Calculated properties

formula & system & method & remark & isotropic ¹⁴N hyperfine coupling a [MHz] & axial ¹⁴N hyperfine coupling b (A∥ = a + 2b) [MHz] \\
\hline
beta-silicon nitride & point defect $\mathrm{Ge_{N}}$, charge -2, spin 1/2, on the N site with 3 Si at a mean 1.74 Å, about Cs symmetry, nucleus: N with 3 Si at 1.67 to 1.83 Å, 1.83 Å from the atom with the most spin, mean of 2 alike & r2SCAN on HSE06 geometries & this charge is never the stable one; in a test radical the isotropic part was over 25% off the all-electron value & 69.2 & 3.82 \\